Computed values

Calculations on rhombohedral ScGaZnO4 (R3m) with GW (G0W0 from PBE) yield a calculated energy band gap of 4.24 eV. With DFT (PBE), we obtain for hexagonal gadolinium oxide (P-3m1) (uniaxially strained by -4.5% along [1-100]) a calculated energy band gap of 3.05 eV. Experiment gives unstrained Gd2O3 (Ia-3) a band gap of 5.3 eV (approximate).